crystal & system & theory & remark & result \\
\hline
a-HfO₂ (6.7 OH/nm²) & reaction O-H* + RuCpEt(CO)2 → O-RuEt(CO)2* + CpH (RuCpEt(CO)2 = dicarbonyl(cyclopentadienyl)(ethyl)ruthenium), A = 1.19 nm², P = 10 Pa & transition-state theory on optB88-vdW//r2SCAN+rVV10 & r2SCAN+rVV10 missed its lab check on sticking probabilities; a higher saddle may lie on the way; one patch of a glass that a learned potential made & log10 of the net rate per site in s⁻¹ at 150 °C, ignoring competing reactions -4.3; log10 of the net rate per site in s⁻¹ at 250 °C, ignoring competing reactions -3.9; log10 of the net rate per site in s⁻¹ at 350 °C, ignoring competing reactions -3.6; log10 of the net rate per site in s⁻¹ at 450 °C, ignoring competing reactions -3.3 \\
bare Ru(0001) & reaction Hf(NEtMe)4 → C12H31HfN4* + H* (by C-H scission; Hf(NEtMe)4 = tetrakis(ethylmethylamido)hafnium) at a full inhibitor layer of trimethoxy(propyl)silane (bound by Si(nPr)(OMe)3 → SiC6H15O3* + ½ H2; 1.9 per nm²), less one molecule per cell,, 1.57 nm² cell, gas at 10 Pa & transition-state theory on r2SCAN+rVV10 & not checked against measurements; assumes that the H is carried off; with estimated vibrations & log10 of the net rate per site in s⁻¹ at 150 °C, ignoring competing reactions 2.5; log10 of the net rate per site in s⁻¹ at 250 °C, ignoring competing reactions 3.9; log10 of the net rate per site in s⁻¹ at 350 °C, ignoring competing reactions 4.0 \\
amorphous Al2O3 with 7.2 OH per nm² & reaction O-H* + MoO2Cl2 → O-MoO2Cl* + HCl at a full inhibitor layer of hexanethiol (bound by HexSH + OH* → C6H13S* + H2O; 4.5 per nm²), 1.11 nm² cell, gas at 10 Pa & transition-state theory on HSE06-D3(BJ)//r2SCAN+rVV10 & not checked against measurements; one patch of a glass that a learned potential made; the slab has a lower form; with estimated vibrations & log10 of the net rate per site in s⁻¹ at 250 °C, ignoring competing reactions -10.5; log10 of the net rate per site in s⁻¹ at 400 °C, ignoring competing reactions -8.2; log10 of the net rate per site in s⁻¹ at 550 °C, ignoring competing reactions -6.7 \\
bare tungsten(110) & reaction MoO2Cl2 → MoO2Cl* + Cl* at a full inhibitor layer of trimethoxy(propyl)silane (bound by Si(nPr)(OMe)3 → SiC5H13O2* + CH2O* + ½ H2; 2.0 per nm²), A = 1.48 nm², P = 10 Pa & transition-state theory on r2SCAN+rVV10 & not checked against measurements; the adsorbed precursor is ionized, so this holds only at about one per cell; the inhibitors move aside, over an unknown barrier; the product can fall back, so it assumes a further step that takes 1 s; with estimated vibrations & log10 of the net rate per site in s⁻¹ at 250 °C, ignoring competing reactions 4.2; log10 of the net rate per site in s⁻¹ at 400 °C, ignoring competing reactions 3.5; log10 of the net rate per site in s⁻¹ at 550 °C, ignoring competing reactions 0.4 \\
a-SiO₂ (4.1 OH/nm²) & reaction Ru(acac)2(CO)2 → Ru(acac)2(CO)* + CO (Ru(acac)2(CO)2 = bis(acetylacetonato)dicarbonylruthenium) at a full inhibitor layer of acetic acid (bound by AcOH + OH* → C2H3O2* + H2O; 3.4 per nm²), less one molecule per cell,, A = 1.45 nm², P = 10 Pa & transition-state theory on HSE06-D3(BJ)//r2SCAN+rVV10 & not checked against measurements; one patch of a glass that a learned potential made; the slab has a lower form; with estimated vibrations & log10 of the net rate per site in s⁻¹ at 150 °C, ignoring competing reactions -15.6; log10 of the net rate per site in s⁻¹ at 250 °C, ignoring competing reactions -13.3; log10 of the net rate per site in s⁻¹ at 350 °C, ignoring competing reactions -11.8 \\
a-Si₃N₄ with 4.3 NH₂/nm² and 4.3 NH/nm² & reaction [C2H3O2]* + Hf(OtBu)4 → OtBu* + [C2H3O2]Hf(OtBu)3 (Hf(OtBu)4 = tetrakis(tert-butoxo)hafnium) at a full inhibitor layer of acetic acid (bound by AcOH + NH2* → C2H3O2* + NH3; 4.3 per nm²), less one molecule per cell,, A = 1.16 nm², P = 10 Pa & transition-state theory on rev-vdW-DF2//r2SCAN+rVV10 & not checked against measurements; an unconfirmed saddle; crowded by its periodic images; its edge-sharing tetrahedra may be unusually reactive; one patch of a glass that a learned potential made; the slab has a lower form; with estimated vibrations & log10 of the net rate per site in s⁻¹ at 150 °C, ignoring competing reactions -35.2; log10 of the net rate per site in s⁻¹ at 250 °C, ignoring competing reactions -29.9; log10 of the net rate per site in s⁻¹ at 350 °C, ignoring competing reactions -26.4 \\
bare TiN(100) & reaction Et2S → C2H5S* + C2H5* (Et2S = diethyl sulfide), 1.16 nm² cell, gas at 10 Pa & transition-state theory on r2SCAN+rVV10 & this method missed its lab check on sticking probabilities; the product can fall back, so it assumes a further step that takes 1 s & log10 of the net rate per site in s⁻¹ at 150 °C, ignoring competing reactions 1.4; log10 of the net rate per site in s⁻¹ at 250 °C, ignoring competing reactions 1.5; log10 of the net rate per site in s⁻¹ at 350 °C, ignoring competing reactions 0.9; log10 of the net rate per site in s⁻¹ at 450 °C, ignoring competing reactions -0.8 \\
Cu2O(100) with 5.6 bridging OH per nm² (a model of copper's native oxide) & reaction O-[C4H12NSi]* + MoCl5 → O-MoCl4* + [C4H12NSi]Cl at a full inhibitor layer of bis(dimethylamino)dimethylsilane (bound by SiMe2(NMe2)2 + H* → SiC4H12N* + C2H7N; 1.4 per nm²), 1.43 nm² cell, gas at 10 Pa & transition-state theory on r2SCAN+rVV10 & not checked against measurements; with estimated vibrations & log10 of the net rate per site in s⁻¹ at 250 °C, ignoring competing reactions -6.4; log10 of the net rate per site in s⁻¹ at 400 °C, ignoring competing reactions -1.9; log10 of the net rate per site in s⁻¹ at 550 °C, ignoring competing reactions 0.9 \\